{"compound": "Ti2Mo3", "space_group": "R-3m", "method": "MACE-MPA-0 (machine-learned potential)", "ΔEf [eV per atom]": -0.16}